Relaxed structures from a DFT study of interstitial H at the Al core of the 30° Shockley partial in AlAs (F-43m)

They can include metastable forms and reference structures, such as a clean host or a free molecule. Learned potentials proposed many of the starting structures, and made any amorphous part.

The defect in the perfect supercell (Al288As288H, charge +1), relaxed in r2SCAN:
577
Lattice="20.8685 -19.675 0 20.8685 19.675 0 0 0 16.0646" pbc="T T T"
As 20.873 -17.214 0.003
Al 23.192 -16.396 0.004
As 16.236 -13.928 0.003
As 23.19 -13.936 0.003
Al 18.556 -13.111 0.003
Al 25.508 -13.12 0.004
As 11.597 -10.653 0.003
As 18.554 -10.654 0.003
As 25.506 -10.659 0.004
Al 13.916 -9.834 0.003
Al 20.872 -9.836 0.003
Al 27.822 -9.844 0.009
As 13.916 -7.376 0.003
As 20.873 -7.377 0.003
As 27.826 -7.38 0.003
Al 9.278 -6.558 0.003
Al 16.235 -6.558 0.003
Al 23.189 -6.557 0.003
Al 30.138 -6.562 0.033
As 9.278 -4.099 0.003
As 16.235 -4.099 0.003
As 23.19 -4.098 0.003
As 30.134 -4.102 0.004
As 37.108 -4.102 0.013
Al 4.643 -3.279 0.003
Al 11.597 -3.282 0.003
Al 18.553 -3.281 0.003
Al 25.504 -3.275 0.005
As 4.64 -0.821 0.003
As 11.597 -0.823 0.003
As 18.553 -0.822 0.003
As 25.507 -0.818 0.004
As 32.457 -0.765 0.017
As 39.424 -0.817 0.004
Al 0.009 0.003 0.004
Al 6.96 -0.004 0.003
Al 13.916 -0.006 0.003
Al 20.87 -0.001 0.004
Al 27.821 0.007 0.008
Al 34.791 0.028 0.019
As 6.958 2.456 0.003
As 13.916 2.454 0.004
As 20.872 2.458 0.004
As 27.826 2.464 0.004
As 34.785 2.478 0.006
Al 9.277 3.269 0.004
Al 16.235 3.269 0.004
Al 23.189 3.28 0.004
Al 30.14 3.293 0.006
Al 37.108 3.292 0.005
As 9.275 5.73 0.004
As 16.237 5.73 0.005
As 23.191 5.739 0.004
As 30.145 5.748 0.004
Al 11.595 6.538 0.005
Al 18.556 6.55 0.005
Al 25.508 6.56 0.004
Al 32.465 6.566 0.004
As 11.595 9.003 0.006
As 18.557 9.011 0.006
As 25.509 9.019 0.003
Al 13.929 9.775 0.027
Al 20.877 9.835 0.004
Al 27.828 9.841 0.003
As 20.875 12.295 0.005
As 27.827 12.299 0.003
Al 23.195 13.117 0.004
As 23.191 15.576 0.003
Al 18.568 16.399 0.006
Al 32.406 -3.204 0.103
As 13.948 12.253 0.057
Al 19.715 -16.392 2.011
As 19.713 -13.934 2.011
As 26.667 -13.939 2.011
Al 15.076 -13.11 2.012
Al 22.031 -13.116 2.011
As 15.075 -10.653 2.011
As 22.03 -10.657 2.011
As 28.984 -10.664 2.013
Al 10.437 -9.834 2.011
Al 17.394 -9.835 2.011
Al 24.347 -9.838 2.012
As 10.437 -7.376 2.011
As 17.394 -7.377 2.011
As 24.349 -7.379 2.011
As 31.299 -7.391 2.022
Al 12.756 -6.558 2.011
Al 19.712 -6.558 2.011
Al 26.663 -6.558 2.014
Al 33.601 -6.562 2.031
As 5.8 -4.098 2.011
As 12.756 -4.099 2.011
As 19.713 -4.1 2.011
As 26.663 -4.099 2.013
As 33.63 -4.102 2.021
Al 8.119 -3.28 2.011
Al 15.075 -3.282 2.011
Al 22.029 -3.279 2.011
Al 28.975 -3.274 2.022
Al 35.948 -3.267 2.019
As 1.164 -0.819 2.012
As 8.118 -0.822 2.011
As 15.075 -0.823 2.011
As 22.03 -0.82 2.011
As 28.985 -0.816 2.013
As 35.946 -0.812 2.015
Al 3.484 0 2.011
Al 10.437 -0.006 2.011
Al 17.394 -0.005 2.011
Al 24.346 0.002 2.013
Al 31.292 0.033 2.032
Al 38.269 0.008 2.013
As 3.481 2.459 2.011
As 10.437 2.454 2.012
As 17.395 2.455 2.012
As 24.349 2.461 2.012
As 31.301 2.483 2.018
As 38.263 2.464 2.011
Al 5.8 3.276 2.011
Al 12.756 3.268 2.012
Al 19.712 3.275 2.012
Al 26.666 3.283 2.013
Al 33.624 3.293 2.016
As 12.756 5.729 2.014
As 19.714 5.736 2.013
As 26.668 5.741 2.012
As 33.625 5.748 2.013
Al 8.116 6.549 2.013
Al 15.079 6.533 2.018
Al 22.032 6.557 2.012
Al 28.985 6.565 2.013
As 15.087 8.994 2.032
As 22.032 9.017 2.012
As 28.986 9.022 2.011
Al 10.432 9.82 2.017
Al 17.402 9.831 2.014
Al 24.351 9.838 2.011
As 17.396 12.294 2.015
As 24.35 12.297 2.012
Al 19.719 13.117 2.013
Al 26.669 13.118 2.011
As 19.715 15.576 2.014
Al 22.037 16.398 2.012
As 20.872 -17.214 4.019
Al 23.192 -16.396 4.019
As 16.234 -13.933 4.019
As 23.19 -13.937 4.019
Al 18.554 -13.114 4.019
Al 25.508 -13.119 4.019
As 11.596 -10.652 4.02
As 18.553 -10.656 4.019
As 25.508 -10.659 4.019
Al 13.916 -9.834 4.019
Al 20.871 -9.837 4.019
Al 27.824 -9.842 4.021
As 13.916 -7.377 4.019
As 20.872 -7.378 4.019
As 27.824 -7.381 4.02
Al 9.278 -6.557 4.019
Al 16.235 -6.558 4.019
Al 23.188 -6.558 4.019
Al 30.137 -6.559 4.028
As 9.278 -4.099 4.019
As 16.235 -4.1 4.019
As 23.189 -4.099 4.02
As 30.145 -4.099 4.021
As 37.104 -4.097 4.021
Al 4.643 -3.279 4.019
Al 11.597 -3.281 4.019
Al 18.553 -3.281 4.019
Al 25.504 -3.277 4.022
Al 32.458 -3.273 4.03
As 4.641 -0.82 4.019
As 11.597 -0.822 4.019
As 18.554 -0.823 4.019
As 25.507 -0.819 4.02
As 32.465 -0.815 4.02
As 39.423 -0.817 4.02
Al 0.007 0.003 4.02
Al 6.96 -0.002 4.019
Al 13.916 -0.006 4.019
Al 20.87 -0.001 4.02
Al 27.822 0.005 4.022
Al 34.783 0.009 4.024
As 6.959 2.457 4.019
As 13.916 2.454 4.02
As 20.872 2.458 4.02
As 27.826 2.463 4.021
As 34.784 2.465 4.02
Al 9.278 3.273 4.019
Al 16.236 3.268 4.022
Al 23.189 3.28 4.02
Al 30.14 3.294 4.027
Al 37.104 3.285 4.02
As 9.277 5.734 4.02
As 16.239 5.728 4.025
As 23.191 5.739 4.02
As 30.144 5.749 4.022
Al 11.596 6.548 4.021
Al 18.555 6.553 4.021
Al 25.508 6.56 4.02
Al 32.464 6.566 4.021
As 11.596 9.01 4.022
As 18.556 9.015 4.022
As 25.509 9.019 4.019
Al 13.913 9.83 4.024
Al 20.875 9.836 4.021
Al 27.827 9.842 4.019
As 13.917 12.294 4.02
As 20.872 12.296 4.021
As 27.827 12.3 4.019
Al 16.236 13.119 4.021
Al 23.193 13.117 4.02
As 23.191 15.576 4.02
Al 18.557 16.4 4.021
Al 19.714 -16.393 6.027
As 19.712 -13.935 6.027
As 26.667 -13.939 6.027
Al 15.075 -13.113 6.027
Al 22.031 -13.116 6.027
As 15.075 -10.655 6.027
As 22.03 -10.658 6.027
As 28.985 -10.661 6.027
Al 10.437 -9.833 6.027
Al 17.394 -9.836 6.027
Al 24.347 -9.839 6.027
As 10.437 -7.376 6.027
As 17.394 -7.378 6.027
As 24.347 -7.379 6.027
As 31.306 -7.383 6.027
Al 12.757 -6.558 6.027
Al 19.712 -6.559 6.027
Al 26.662 -6.558 6.027
Al 33.621 -6.559 6.027
As 5.8 -4.098 6.027
As 12.756 -4.1 6.027
As 19.712 -4.1 6.027
As 26.667 -4.099 6.028
As 33.627 -4.099 6.028
Al 8.12 -3.28 6.027
Al 15.075 -3.282 6.027
Al 22.028 -3.279 6.027
Al 28.981 -3.275 6.028
Al 35.944 -3.272 6.027
As 1.163 -0.819 6.027
As 8.119 -0.821 6.027
As 15.076 -0.823 6.027
As 22.03 -0.82 6.028
As 28.986 -0.817 6.028
As 35.944 -0.816 6.028
Al 3.483 0 6.027
Al 10.438 -0.004 6.027
Al 17.394 -0.006 6.027
Al 24.346 0.002 6.028
Al 31.302 0.007 6.028
Al 38.265 0.006 6.027
As 3.481 2.459 6.027
As 10.438 2.456 6.027
As 17.396 2.452 6.028
As 24.348 2.46 6.028
As 31.305 2.464 6.028
As 38.263 2.463 6.027
Al 5.8 3.276 6.027
Al 12.756 3.271 6.027
Al 19.713 3.276 6.028
Al 26.665 3.283 6.028
Al 33.623 3.286 6.028
As 12.757 5.732 6.027
As 19.714 5.736 6.028
As 26.667 5.741 6.028
As 33.624 5.743 6.027
Al 8.117 6.552 6.027
Al 15.075 6.55 6.028
Al 22.032 6.558 6.028
Al 28.983 6.568 6.028
As 15.076 9.014 6.028
As 22.033 9.017 6.028
As 28.985 9.025 6.027
Al 10.433 9.831 6.027
Al 17.395 9.835 6.028
Al 24.351 9.838 6.027
As 17.393 12.297 6.028
As 24.349 12.297 6.027
Al 19.714 13.118 6.027
Al 26.669 13.118 6.027
As 19.713 15.577 6.027
Al 22.034 16.398 6.027
As 20.872 -17.214 8.035
Al 23.192 -16.396 8.035
As 16.234 -13.933 8.035
As 23.19 -13.937 8.035
Al 18.554 -13.114 8.035
Al 25.508 -13.119 8.034
As 11.597 -10.653 8.035
As 18.553 -10.656 8.035
As 25.507 -10.659 8.035
Al 13.916 -9.834 8.034
Al 20.871 -9.837 8.035
Al 27.823 -9.842 8.033
As 13.916 -7.377 8.035
As 20.871 -7.378 8.035
As 27.823 -7.381 8.034
Al 9.278 -6.557 8.035
Al 16.235 -6.558 8.035
Al 23.188 -6.558 8.035
Al 30.136 -6.558 8.025
As 9.278 -4.099 8.035
As 16.235 -4.1 8.035
As 23.189 -4.099 8.035
As 30.145 -4.099 8.035
As 37.104 -4.097 8.034
Al 4.642 -3.279 8.035
Al 11.597 -3.281 8.035
Al 18.553 -3.281 8.036
Al 25.504 -3.277 8.034
Al 32.459 -3.274 8.027
As 4.641 -0.82 8.035
As 11.597 -0.822 8.035
As 18.554 -0.823 8.036
As 25.507 -0.819 8.036
As 32.465 -0.816 8.035
As 39.422 -0.817 8.034
Al 0.006 0.003 8.035
Al 6.96 -0.002 8.034
Al 13.916 -0.006 8.035
Al 20.87 -0.001 8.036
Al 27.822 0.004 8.034
Al 34.783 0.009 8.032
As 6.959 2.457 8.035
As 13.916 2.454 8.035
As 20.872 2.458 8.036
As 27.826 2.462 8.035
As 34.784 2.465 8.035
Al 9.278 3.273 8.035
Al 16.236 3.269 8.034
Al 23.189 3.28 8.036
Al 30.14 3.293 8.03
Al 37.104 3.285 8.034
As 9.277 5.734 8.035
As 16.238 5.729 8.031
As 23.191 5.739 8.036
As 30.144 5.748 8.033
Al 11.596 6.547 8.034
Al 18.555 6.554 8.035
Al 25.508 6.56 8.036
Al 32.464 6.565 8.034
As 11.596 9.01 8.033
As 18.555 9.016 8.034
As 25.509 9.019 8.036
Al 13.912 9.83 8.032
Al 20.875 9.836 8.035
Al 27.827 9.842 8.036
As 13.917 12.294 8.035
As 20.872 12.296 8.034
As 27.827 12.3 8.035
Al 16.236 13.119 8.034
Al 23.192 13.117 8.035
As 23.191 15.576 8.034
Al 18.557 16.4 8.034
Al 19.715 -16.392 10.042
As 19.712 -13.934 10.043
As 26.666 -13.94 10.043
Al 15.076 -13.11 10.042
Al 22.031 -13.116 10.043
As 15.075 -10.653 10.043
As 22.03 -10.657 10.043
As 28.983 -10.664 10.042
Al 10.437 -9.834 10.043
Al 17.394 -9.835 10.043
Al 24.347 -9.839 10.042
As 10.437 -7.376 10.043
As 17.394 -7.377 10.043
As 24.348 -7.379 10.043
As 31.298 -7.393 10.031
Al 12.756 -6.558 10.043
Al 19.712 -6.558 10.043
Al 26.663 -6.559 10.04
Al 33.6 -6.563 10.023
As 5.799 -4.098 10.043
As 12.756 -4.099 10.043
As 19.713 -4.1 10.044
As 26.664 -4.099 10.043
As 33.63 -4.102 10.038
Al 8.119 -3.28 10.043
Al 15.075 -3.282 10.043
Al 22.029 -3.279 10.043
Al 28.975 -3.275 10.035
Al 35.948 -3.267 10.036
As 1.164 -0.819 10.042
As 8.118 -0.822 10.043
As 15.075 -0.823 10.043
As 22.03 -0.82 10.044
As 28.984 -0.817 10.043
As 35.945 -0.813 10.041
Al 3.484 0 10.043
Al 10.437 -0.006 10.043
Al 17.394 -0.005 10.043
Al 24.346 0.002 10.043
Al 31.29 0.032 10.022
Al 38.268 0.008 10.041
As 3.481 2.459 10.043
As 10.437 2.454 10.042
As 17.395 2.455 10.043
As 24.349 2.461 10.044
As 31.301 2.482 10.038
As 38.263 2.464 10.043
Al 5.8 3.275 10.043
Al 12.756 3.268 10.043
Al 19.712 3.276 10.043
Al 26.666 3.283 10.043
Al 33.624 3.293 10.039
As 12.756 5.729 10.041
As 19.714 5.736 10.043
As 26.668 5.741 10.044
As 33.625 5.748 10.042
Al 8.116 6.549 10.042
Al 15.079 6.535 10.038
Al 22.032 6.557 10.044
Al 28.985 6.565 10.043
As 15.086 8.996 10.026
As 22.032 9.017 10.043
As 28.986 9.022 10.043
Al 10.432 9.819 10.038
Al 17.401 9.831 10.043
Al 24.351 9.838 10.043
As 17.395 12.295 10.042
As 24.35 12.297 10.042
Al 19.718 13.117 10.043
Al 26.669 13.118 10.043
As 19.715 15.576 10.04
Al 22.037 16.398 10.043
Al 25.508 -13.12 12.05
Al 27.821 -9.844 12.046
Al 30.137 -6.564 12.02
As 37.107 -4.102 12.044
Al 32.404 -3.199 11.952
As 32.456 -0.76 12.039
Al 27.821 0.007 12.049
Al 34.792 0.027 12.039
As 34.785 2.478 12.049
Al 30.141 3.292 12.05
Al 37.108 3.292 12.049
Al 11.595 6.537 12.05
As 11.594 9.002 12.048
Al 13.927 9.775 12.032
As 13.946 12.252 12
As 20.875 12.295 12.049
Al 18.567 16.399 12.048
As 20.873 -17.214 12.051
Al 23.192 -16.396 12.05
As 16.236 -13.928 12.05
As 23.19 -13.937 12.051
Al 18.556 -13.111 12.05
As 11.597 -10.652 12.051
As 18.554 -10.654 12.051
As 25.506 -10.659 12.05
Al 13.916 -9.834 12.051
Al 20.872 -9.836 12.051
As 13.916 -7.376 12.051
As 20.873 -7.377 12.052
As 27.825 -7.381 12.052
Al 9.278 -6.558 12.051
Al 16.235 -6.558 12.051
Al 23.189 -6.557 12.051
As 9.278 -4.099 12.051
As 16.235 -4.099 12.051
As 23.19 -4.098 12.052
As 30.135 -4.103 12.053
Al 4.643 -3.279 12.051
Al 11.597 -3.282 12.051
Al 18.553 -3.281 12.051
Al 25.504 -3.276 12.051
As 4.64 -0.821 12.051
As 11.597 -0.822 12.051
As 18.553 -0.822 12.052
As 25.507 -0.818 12.052
As 39.423 -0.817 12.05
Al 0.009 0.003 12.05
Al 6.96 -0.004 12.051
Al 13.916 -0.006 12.051
Al 20.87 -0.001 12.052
As 6.958 2.456 12.051
As 13.916 2.454 12.051
As 20.872 2.458 12.052
As 27.826 2.464 12.052
Al 9.277 3.269 12.05
Al 16.235 3.269 12.052
Al 23.189 3.28 12.052
As 9.275 5.73 12.05
As 16.237 5.73 12.051
As 23.191 5.739 12.052
As 30.145 5.748 12.051
Al 18.555 6.55 12.051
Al 25.509 6.56 12.052
Al 32.465 6.566 12.051
As 18.556 9.012 12.051
As 25.509 9.019 12.051
Al 20.876 9.835 12.052
Al 27.828 9.841 12.051
As 27.827 12.299 12.051
Al 16.266 13.112 12.062
Al 23.195 13.117 12.051
As 23.191 15.576 12.051
H 33.623 -5.238 14.048
Al 19.722 -16.384 14.059
As 19.716 -13.928 14.059
As 26.661 -13.945 14.059
Al 15.076 -13.11 14.059
Al 22.034 -13.113 14.059
As 15.076 -10.653 14.059
As 22.032 -10.655 14.059
As 28.963 -10.681 14.06
Al 10.437 -9.834 14.059
Al 17.395 -9.835 14.059
Al 24.349 -9.837 14.059
As 10.437 -7.376 14.059
As 17.394 -7.377 14.059
As 24.351 -7.377 14.06
As 31.244 -7.422 14.059
Al 33.624 -7.069 14.061
Al 12.756 -6.558 14.059
Al 19.712 -6.558 14.059
Al 26.666 -6.556 14.06
As 5.8 -4.099 14.059
As 12.756 -4.1 14.059
As 19.713 -4.099 14.059
As 26.666 -4.097 14.06
As 33.624 -3.695 14.061
Al 8.119 -3.281 14.059
Al 15.075 -3.282 14.059
Al 22.029 -3.278 14.06
Al 28.976 -3.267 14.06
Al 36.06 -3.2 14.061
As 1.162 -0.82 14.059
As 8.118 -0.822 14.059
As 15.075 -0.823 14.059
As 22.031 -0.819 14.06
As 28.982 -0.813 14.061
As 35.959 -0.761 14.061
Al 3.483 -0.002 14.059
Al 10.437 -0.006 14.059
Al 17.394 -0.005 14.06
Al 24.346 0.003 14.06
Al 31.288 0.028 14.062
Al 38.29 0.03 14.06
As 3.479 2.457 14.059
As 10.437 2.454 14.059
As 17.395 2.455 14.06
As 24.349 2.461 14.06
As 31.303 2.479 14.061
As 38.27 2.481 14.059
Al 5.797 3.271 14.059
Al 12.756 3.267 14.06
Al 19.713 3.275 14.06
Al 26.666 3.283 14.06
Al 33.624 3.292 14.06
As 12.756 5.729 14.06
As 19.713 5.736 14.06
As 26.668 5.741 14.06
As 33.625 5.747 14.059
Al 8.11 6.534 14.06
Al 15.077 6.537 14.06
Al 22.032 6.556 14.06
Al 28.985 6.565 14.06
As 15.079 9.002 14.061
As 22.032 9.016 14.06
As 28.986 9.022 14.059
Al 10.41 9.775 14.06
Al 17.402 9.82 14.061
Al 24.352 9.838 14.06
As 17.41 12.283 14.06
As 24.35 12.297 14.059
Al 19.73 13.117 14.06
Al 26.67 13.118 14.059
As 19.714 15.575 14.059
Al 22.037 16.397 14.059
Al 16.267 13.112 16.06
